Calculated properties

Q: What does r²SCAN give for Cd4Zn3HgSe8 (Cm) (remark: doubtful: it includes the strain energy of another functional's geometry)?
A: The energy of mixing from CdHgSe2 and CdZnSe2 in the Pmn21 structure is 3.712 meV/atom.